Q: What does DFT (r2SCAN) give for Ag at the Σ13 symmetric tilt grain boundary of bcc Mo with boundary plane (510) and tilt axis [001] (area per solute atom of 0.76 nm²) (remark: only its sign was checked against measurements)?
A: The solute-induced change in the work of separation per solute atom in the Rice-Wang model, lowest-energy site on either fracture surface (negative = embrittling) is -1.54 eV and the segregation-induced change in ideal work of fracture per unit area, solute at its most stable site on either fracture surface is -0.32 J m⁻².

Q: What does DFT (PBEsol) give for oxygen incorporated interstitially at the coincidence phase boundary between (111)-oriented Al3Sc and N-terminated, (111)-oriented TiN (area per solute 0.87 nm², supercell with 1:4 surface cells, rotation angle 0°, in-plane strains in TiN of -3.4% and -3.4%) (remark: the same calculation in r2SCAN missed its lab check; an idealized interface, with no sites tried inside the TiN; the fracture surfaces are metastable; the conductor would break within itself first)?
A: The Rice-Wang strengthening energy per solute atom (positive = strengthening, negative = embrittling), solute remaining on the Al3Sc surface is -0.71 eV.

Q: What does DFT (PBEsol) give for H at the coincidence interface of Al(111) with Ti-terminated TiN(111) (one solute atom per 0.90 nm², matched at 13:12 surface cells, rotated by 16.1°, TiN strained by -1.7% and -1.7%) (remark: the same calculation in r2SCAN missed its lab check; an idealized interface, with no sites tried inside the TiN; the fracture surfaces are metastable; the conductor would break within itself first)?
A: The solute-induced change in the work of separation per solute atom in the Rice-Wang model, solute on the Al side after fracture (negative = embrittling) is -0.08 eV.

Task: estimate the DFT (r2SCAN) result for S substituting for Co at the coincidence interface of B20 CoSi(001) with Ru(0001) (Γ = 1/0.96 atoms/nm², 5:15 interface supercell, twisted by 11.6°, Ru lattice strained 2.5% and -1.4%) (remark: this method missed its lab check; an idealized interface, with no sites tried inside the Ru; the host has moments that may be an artifact; the interface was relaxed in a higher electronic state; the conductor would break within itself first).
Answer: solute-induced change in the work of separation per solute atom in the Rice-Wang model, solute on the Ru side after fracture (negative = embrittling) -3.29 eV and W_sep(segregated) − W_sep(clean), solute on the Ru free surface -0.55 J m⁻²